Q: What does r2SCAN meta-GGA give for Zr₃InC (Cmcm, orthorhombic)?
A: The plasma frequency is 3.71 eV, the rms Fermi velocity is 4.05 ×10⁵ m/s, the resistivity times mean free path is 15.3 ×10⁻¹⁶ Ω m², the lowest plasma frequency is 2.22 eV, the highest plasma frequency is 5.09 eV and the resistivity times mean free path along best axis is 8.67 ×10⁻¹⁶ Ω m².

Task: estimate the r2SCAN meta-GGA result for MgIrGa (I2₁2₁2₁, orthorhombic).
Answer: bulk modulus 139 GPa

Task: estimate the r2SCAN meta-GGA result for V₃Rh₂ (I4/mmm, tetragonal) (remark: metallic, and in good metals electrons carry most of the heat).
Answer: bulk over shear modulus 3.15, longitudinal sound speed 5.83 km/s, transverse sound speed 2.75 km/s, mean sound speed 3.10 km/s, Debye temperature 387 K and minimum lattice thermal conductivity 1.1 W/(m K)

Task: estimate the r2SCAN meta-GGA result for NiFeN (P4/mmm, tetragonal).
Answer: states at the Fermi level 0.58 per eV per atom

Q: What does r2SCAN meta-GGA give for 2-manganese tetraphosphide?
A: The elastic constant (C11) is 344 GPa, the elastic constant (C12) is 85.3 GPa, the elastic constant (C13) is 38.2 GPa, the elastic constant (C22) is 320 GPa, the elastic constant (C23) is 33.6 GPa and the elastic constant (C33) is 319 GPa.

Q: What does r2SCAN+rVV10 give for the Mössbauer hyperfine parameters of 119Sn in RbLiSnCl₄ (P2₁/m, monoclinic)?
A: The isomer shift against CaSnO3 or SnO2 (Sn) is 4.09 mm/s, the quadrupole splitting (Sn) is 0.81 mm/s, the field gradient Vzz (Sn) is -9.13 ×10²¹ V/m² and the field gradient's asymmetry (Sn) is 0.68.

Task: estimate the r2SCAN+rVV10 result for PrHBr₂ (R3m, rhombohedral).
Answer: volume 24.6 Å³/atom

Task: estimate the r2SCAN meta-GGA result for EuBiO₂F (P2₁/m, monoclinic).
Answer: site moments (Eu) 6.45 μB